{"compound": "Cu substituting for Al at the (211) twin boundary in θ-CuAl2", "system": "number of solute atoms per unit GB area = 1.36 nm⁻²", "method": "RPBE", "remark": "not checked against measurements; may include another fault beside the boundary", "segregation energy at the most favorable site relative to the corresponding bulk CuAl2 site, negative if segregating [eV]": -0.43}